Computed values

compound, space group, case, method, remark, result
Zr2S, P63/mmc, at 10 GPa, r²SCAN, -, density of states N(E) averaged over approximately EF ± 0.2 eV 0.376 states/eV per atom
tetragonal Mg-Ta-Rh compound MgTaRh2, #123, -, HSE06, doubtful: it relaxed to a cell whose proportions differ from the given one's by over 8%, density of states N(E) averaged over approximately EF ± 0.2 eV 0.468 states/eV per atom; average electron speed at the Fermi level 5.024 10⁵ m/s; single-crystal elastic constant C11 194.9 GPa; single-crystal elastic constant C12 243.4 GPa; single-crystal elastic constant C13 103.1 GPa; single-crystal elastic constant C33 210.5 GPa
tetragonal Hf-V-In compound Hf2VIn, #123, -, LDA, -, density of states N(E) averaged over approximately EF ± 0.2 eV 1.089 states/eV per atom; average electron speed at the Fermi level 2.778 10⁵ m/s
orthorhombic V-Ru-Fe-Pt compound VRuFePt, #47, -, WC, doubtful, density of states N(E) averaged over approximately EF ± 0.2 eV 0.877 states/eV per atom; average electron speed at the Fermi level 3.388 10⁵ m/s; degree of spin polarisation around EF -9.94 %; maximum local spin moment 2.306 μ_B
orthorhombic Pt-Cd compound PtCd4, #68, -, r²SCAN, -, density of states N(E) averaged over approximately EF ± 0.2 eV 0.392 states/eV per atom
Mn2B, I4/mcm, -, HSE06, -, density of states N(E) averaged over approximately EF ± 0.2 eV 0.462 states/eV per atom
Ta4Rh, I4/m, -1.5% biaxial strain in the (001) plane, r²SCAN, -, density of states N(E) averaged over approximately EF ± 0.2 eV 0.640 states/eV per atom; E_strained − E_unstrained 7.561 meV atom⁻¹; mean in-plane stress (negative in compression) -4.733 GPa
1T-molybdenum(IV) sulfide, -, under an applied pressure of 2 GPa, HSE06+D3(BJ), -, density of states N(E) averaged over approximately EF ± 0.2 eV 0.283 states/eV per atom; average electron speed at the Fermi level 5.439 10⁵ m/s
hexagonal AuHf4GeC2, #187, (0001) plane strained biaxially by +3%, r2SCAN+SOC, -, density of states N(E) averaged over approximately EF ± 0.2 eV 0.429 states/eV per atom; E_strained − E_unstrained 26.17 meV atom⁻¹; mean in-plane stress (negative in compression) 8.215 GPa
orthorhombic Ti-Ta compound Ti5Ta, #38, -, MS-PBEl, -, density of states N(E) averaged over approximately EF ± 0.2 eV 1.314 states/eV per atom
LaC2, C2/c, -, HSE12s, -, density of states N(E) averaged over approximately EF ± 0.2 eV 0.254 states/eV per atom
trigonal Mo2IrO6 (molybdenum iridium oxide), #164, under an applied pressure of 5 GPa, HSE06, not the ground state, density of states N(E) averaged over approximately EF ± 0.2 eV 0.114 states/eV per atom; degree of spin polarisation around EF 7.83 %; maximum local spin moment 1.423 μ_B
ErTl3, Pm-3m, -, PBEsol, not the ground state, density of states N(E) averaged over approximately EF ± 0.2 eV 2.664 states/eV per atom; average electron speed at the Fermi level 1.916 10⁵ m/s; degree of spin polarisation around EF -79.58 %; maximum local spin moment 2.396 μ_B
Ba2WAuO6, C2/m, -, LDA, -, density of states N(E) averaged over approximately EF ± 0.2 eV 0.242 states/eV per atom
monoclinic MnBSi, #11, -, HSE06, -, density of states N(E) averaged over approximately EF ± 0.2 eV 0.051 states/eV per atom
orthorhombic Mn-Ga compound Mn5Ga, #65, (001) plane strained biaxially by -0.5%, PBEsol, -, density of states N(E) averaged over approximately EF ± 0.2 eV 0.998 states/eV per atom; degree of spin polarisation around EF 39.96 %; maximum local spin moment 2.603 μ_B; E_strained − E_unstrained 0.702 meV atom⁻¹; mean in-plane stress (negative in compression) -1.979 GPa